At the r2SCAN level, ZnAu2Cu9 (P4/mmm, tetragonal) shows a C_abs/V of a small sphere in water (400–700 nm) of 29 μm²/μm³ and a C_abs/V of a small sphere in water (700–1350 nm) of 0.94 μm²/μm³.
According to r2SCAN, Ir4ZrCa2Ge3 (P-4m2, tetragonal) has a Zr quadrupolar coupling magnitude of 7.54 MHz and a highest NQR transition frequency for Zr of 2.26 MHz.